First-principles data

Task: estimate the hybrid DFT (HSE06) result for interstitial Ge in diamond cubic Si (Fd-3m) (charge +1, spin 1/2, about C3v symmetry, nucleus: Si with 4 Si at 2.38 to 2.40 Å and 1 Ge at 2.71 Å, 2.71 Å from the atom with the most spin) (remark: this charge is never the stable one; probably depends on the cell's size; the isotropic part lacks core polarization).
Answer: ²⁹Si principal hyperfine coupling constant (smallest in magnitude) -124 MHz, ²⁹Si A-tensor principal component of second-largest magnitude -128 MHz and largest-magnitude principal component of A(²⁹Si) -128 MHz